Conduction electrons in monoclinic Al7BN8 (space group Cm) was studied in PBEsol on HSE06 bands, where its density of states mass of all valleys at 300 K equals 0.48 m_e, its effective density of states at 300 K equals 0.84 ×10¹⁹ per cm³, its modelled Seebeck coefficient at 1e18 per cm3 at 300 K equals -350 μV/K, its modelled highest power factor at 300 K equals 10 μW/(cm K²), its electronic permittivity equals 4.20 and its static permittivity equals 8.9.

Conduction electrons in tetragonal PdCaF4 (space group I4/mcm) was studied in PBEsol on HSE06 bands (remark: The power factor isn't converged with the carriers' mesh of wavevectors; At their thermal speed the carriers would travel less than 0.5 nm between collisions, so transport in bands, which the calculation assumes, doesn't hold), where its density of states mass of all valleys at 300 K equals 3.7 m_e, its effective density of states at 300 K equals 18 ×10¹⁹ per cm³, its modelled Seebeck coefficient at 1e18 per cm3 at 300 K equals -600 μV/K, its modelled highest power factor at 300 K equals 2.5 μW/(cm K²), its electronic permittivity equals 2.60 and its static permittivity equals 6.5.

Within PBEsol on HSE06 bands with spin–orbit coupling, conduction electrons in 2H-molybdenum diselenide is found to have a density of states mass of all valleys at 300 K of 2.0 m_e, an effective density of states at 300 K of 7.1 ×10¹⁹ per cm³, a modelled Seebeck coefficient at 1e18 per cm3 at 300 K of -510 μV/K, a modelled highest power factor at 300 K of 34 μW/(cm K²), an electronic permittivity of 11.9 and a static permittivity of 12.2.

Within PBEsol on HSE06 bands with spin–orbit coupling, holes in Ga8As7P (space group F-43m) is found to have a density of states mass of all valleys at 300 K of 0.62 m_e, an effective density of states at 300 K of 1.2 ×10¹⁹ per cm³, a modelled Seebeck coefficient at 1e18 per cm3 at 300 K of 380 μV/K, a modelled highest power factor at 300 K of 23 μW/(cm K²), an electronic permittivity of 11.0 and a static permittivity of 13.0.

Conduction electrons in α-aluminium oxide was studied in PBEsol on HSE06 bands, where its density of states mass of all valleys at 300 K equals 0.39 m_e, its effective density of states at 300 K equals 0.60 ×10¹⁹ per cm³, its modelled Seebeck coefficient at 1e18 per cm3 at 300 K equals -320 μV/K, its modelled highest power factor at 300 K equals 9.9 μW/(cm K²), its electronic permittivity equals 3.00 and its static permittivity equals 9.5.

Holes in hexagonal zinc(II) sulfide was studied in PBEsol on HSE06 bands with spin–orbit coupling, where its density of states mass of all valleys at 300 K equals 1.1 m_e, its effective density of states at 300 K equals 3.0 ×10¹⁹ per cm³, its modelled Seebeck coefficient at 1e18 per cm3 at 300 K equals 490 μV/K, its modelled highest power factor at 300 K equals 8.3 μW/(cm K²), its electronic permittivity equals 5.20 and its static permittivity equals 8.3.

Holes in Mg2GeO4 (space group Fd-3m) was studied in PBEsol on HSE06 bands with spin–orbit coupling, where its density of states mass of all valleys at 300 K equals 5.4 m_e, its effective density of states at 300 K equals 32 ×10¹⁹ per cm³, its modelled Seebeck coefficient at 1e18 per cm3 at 300 K equals 680 μV/K, its modelled highest power factor at 300 K equals 17 μW/(cm K²), its electronic permittivity equals 3.10 and its static permittivity equals 8.2.

Within PBEsol on HSE06 bands, conduction electrons in monoclinic gallia (remark: The power factor isn't converged with the carriers' mesh of wavevectors) is found to have a density of states mass of all valleys at 300 K of 0.27 m_e, an effective density of states at 300 K of 0.36 ×10¹⁹ per cm³, a modelled Seebeck coefficient at 1e18 per cm3 at 300 K of -280 μV/K, a modelled highest power factor at 300 K of 4.4 μW/(cm K²), an electronic permittivity of 3.60 and a static permittivity of 11.4.

Holes in monoclinic zirconium oxide was studied in PBEsol on HSE06 bands, where its density of states mass of all valleys at 300 K equals 3.6 m_e, its effective density of states at 300 K equals 17 ×10¹⁹ per cm³, its modelled Seebeck coefficient at 1e18 per cm3 at 300 K equals 610 μV/K, its modelled highest power factor at 300 K equals 4.5 μW/(cm K²), its electronic permittivity equals 4.60 and its static permittivity equals 20.5.

Holes in stibnite Sb2S3 (space group Pnma) was studied in PBEsol on HSE06 bands with spin–orbit coupling, where its density of states mass of all valleys at 300 K equals 0.67 m_e, its effective density of states at 300 K equals 1.4 ×10¹⁹ per cm³, its modelled Seebeck coefficient at 1e18 per cm3 at 300 K equals 390 μV/K, its modelled highest power factor at 300 K equals 2.7 μW/(cm K²), its electronic permittivity equals 11.2 and its static permittivity equals 66.5.

Within PBEsol on HSE06 bands, electrons in Ga7AlAs8 (space group F-43m) is found to have a density of states mass of all valleys at 300 K of 0.072 m_e, an effective density of states at 300 K of 0.049 ×10¹⁹ per cm³, a modelled Seebeck coefficient at 1e18 per cm3 at 300 K of -140 μV/K, a modelled highest power factor at 300 K of 23 μW/(cm K²), an electronic permittivity of 10.9 and a static permittivity of 12.9.

Electrons in beta-GaS (space group P63/mmc) was studied in PBEsol on HSE06 bands, where its density of states mass of all valleys at 300 K equals 2.6 m_e, its effective density of states at 300 K equals 10 ×10¹⁹ per cm³, its modelled Seebeck coefficient at 1e18 per cm3 at 300 K equals -550 μV/K, its modelled highest power factor at 300 K equals 16 μW/(cm K²), its electronic permittivity equals 5.90 and its static permittivity equals 8.2.